HSE06 on r2SCAN geometries predicts that an O atom (bonded to 3 In and 1 Zn; 3.76 Å from the defect) at interstitial H (charge -1; as a hydroxyl; nearest metals Ga at 2.3 Å, Zn at 2.5 Å, Ga at 2.6 Å, In at 2.8 Å and In at 2.8 Å) in amorphous In-Ga-Zn oxide (In:Ga:Zn = 3:2:1) (remark: such values missed their lab check; a learned potential made the glass; metals trap two of the electrons, and in HSE06 such forms are almost never as stable as charge +1; includes a lasting rearrangement of the glass) has a quadrupole coupling C_Q of ¹⁷O of 3.19 MHz.
transition-state theory on ωB97M-V//r2SCAN+rVV10 gives the ligand transfer F* + HCl → Cl* + HF, which hands Cl to a top Al atom (originally bonded to 5 F) on (11-20) facet of α-AlF3 (1.39 nm² surface cell) (remark: r2SCAN+rVV10 missed its lab check on barriers; a lower path may exist; the products lie above the transition state) a log10 of the rate of crossing the barrier in s⁻¹ (from the gas at 1 Torr, per free site, 150 °C) of 4.8, a log10 of the rate of crossing the barrier in s⁻¹ (from the gas at 1 Torr, per free site, 250 °C) of 4.3, a log10 of the rate of crossing the barrier in s⁻¹ (from the gas at 1 Torr, per free site, 350 °C) of 4.0, a log10 of the rate constant of crossing the barrier in s⁻¹ (from the adsorbed state, 150 °C) of 7.4, a log10 of the rate constant of crossing the barrier in s⁻¹ (from the adsorbed state, 250 °C) of 8.5 and a log10 of the rate constant of crossing the barrier in s⁻¹ (from the adsorbed state, 350 °C) of 9.2.
ωB97M-V/SMD//B3LYP-D4 gives the aqueous cleavage of the Ge-Ge bond of Ge(GeH3)(OH)2-GeH3 (a cluster model of germanium) by water (helped by ethylenediamine) (extra explicit waters: 3, etchant: 1 M, mechanism: associative) (remark: this method missed its lab check) a Gibbs energy of the reactant complex relative to the separated reactants (25 °C) of 16.3 kJ/mol, a Gibbs energy of the first intermediate relative to the separated reactants (adduct, 25 °C) of 55.0 kJ/mol, a Gibbs energy of the second transition state relative to the separated reactants (Ge-Ge breaks, 25 °C) of 82.9 kJ/mol, a Gibbs energy of the second intermediate relative to the separated reactants (with the bond broken and a new group on the center, 25 °C) of 63.9 kJ/mol, a Gibbs energy of the third transition state relative to the separated reactants (H transfer, 25 °C) of 92.8 kJ/mol and a Gibbs energy of the product complex relative to the separated reactants (25 °C) of 5.4 kJ/mol.
LC-ωPBE-D3(BJ)/SMD//B3LYP-D4 predicts that the aqueous cleavage of the Si-O bond of Si(OSiH3)3-OH (a cluster model of SiO2) by HF2⁻ (3 further explicit waters, etchant at 1 mol/L, associative path) (remark: this method missed its lab check; the change with temperature is unreliable) has a log10 of the Eyring rate per bond in s⁻¹ (80 °C, 1 mol/L of etchant) of 2.6.